{"compound": "pyrochlore Hg₂Nb₂O₇", "observed": "band gap = 1.8 eV (n-type electrode)", "method": "HSE06 hybrid DFT", "calculated band gap [eV]": 2.09}